Simulation summary

N12 run on Co2AlSi in P21 (remark: doubtful: it includes the strain energy of another functional's geometry) finished: CoSi–CoAl mixing energy (P213 endmembers as reference) = -37.90 meV atom⁻¹